| Crystal | Symmetry | Functional | Formation energy referenced to the P-4m2 phases of In2PAs and Al2PAs [meV atom⁻¹] |
|---|---|---|---|
| Al3InP2As2 | Fmm2 | PET-OMAD-S+D3(BJ) (machine-learned potential) | 1.903 |